{"formula": "a Si dangling bond (backed by three C) near the interface of SiO2 on the polar faces of 4H-SiC", "case": "0.8 Å into the 4H-SiC from interface 1, the Si face, (0001), of 4H-SiC against SiO2, total charge 0, reaction: Si-H → H in one of that atom's back bonds", "xc": "DFT-r2SCAN", "remark": "one path at one site in one model; only H's modes are counted; the same calculation in HSE06 missed its lab check", "zero-point correction to the forward barrier (with hydrogen) [eV]": -0.069, "zero-point correction to the forward barrier (with deuterium) [eV]": -0.049, "zero-point correction to the reverse barrier (with hydrogen) [eV]": -0.081, "zero-point correction to the reverse barrier (with deuterium) [eV]": -0.057, "zero-point correction to the reaction energy (with hydrogen) [eV]": 0.011, "zero-point correction to the reaction energy (with deuterium) [eV]": 0.008}
{"formula": "O vacancy in the vicinity of the a-In3GaZn2O8/a-HfO2 interface", "case": "0.8 Å into the amorphous HfO2 from interface 1, total charge +2, reaction: H in the O vacancy + H on a nearby anion → the vacancy + H2", "xc": "DFT-r2SCAN", "remark": "one path at one site in one model; the reactants have a lower arrangement; only H's modes are counted, with one too many at the saddle; not checked against measurements", "zero-point correction to the forward barrier (with hydrogen) [eV]": 0.010, "zero-point correction to the forward barrier (with deuterium) [eV]": 0.007, "zero-point correction to the reverse barrier (with hydrogen) [eV]": 0.034, "zero-point correction to the reverse barrier (with deuterium) [eV]": 0.024, "zero-point correction to the reaction energy (with hydrogen) [eV]": -0.024, "zero-point correction to the reaction energy (with deuterium) [eV]": -0.017}
{"formula": "an O vacancy near the interface of amorphous Al2O3 on amorphous InGaZnO4", "case": "5.1 Å into the amorphous Al2O3 from interface 2, total charge +2, reaction: H in the O vacancy + H on a nearby anion → the vacancy + H2", "xc": "DFT-r2SCAN", "remark": "one path at one site in one model; the products have a lower arrangement; only H's modes are counted; not checked against measurements", "zero-point correction to the forward barrier (with hydrogen) [eV]": -0.127, "zero-point correction to the forward barrier (with deuterium) [eV]": -0.090, "zero-point correction to the reverse barrier (with hydrogen) [eV]": -0.038, "zero-point correction to the reverse barrier (with deuterium) [eV]": -0.027, "zero-point correction to the reaction energy (with hydrogen) [eV]": -0.089, "zero-point correction to the reaction energy (with deuterium) [eV]": -0.063}
{"formula": "ordinary oxygen site in the vicinity of the interface of amorphous SiO2 on amorphous InGaZnO4, model #2", "case": "0.5 Å into the amorphous InGaZnO4 from interface 2, total charge +1, reaction: O-H → H on another O, sought towards the channel's middle", "xc": "DFT-r2SCAN", "remark": "one path at one site in one model; only H's modes are counted, with one too many at the saddle; not checked against measurements", "zero-point correction to the forward barrier (with hydrogen) [eV]": -0.123, "zero-point correction to the forward barrier (with deuterium) [eV]": -0.087, "zero-point correction to the reverse barrier (with hydrogen) [eV]": -0.124, "zero-point correction to the reverse barrier (with deuterium) [eV]": -0.087, "zero-point correction to the reaction energy (with hydrogen) [eV]": 0.000, "zero-point correction to the reaction energy (with deuterium) [eV]": 0.000}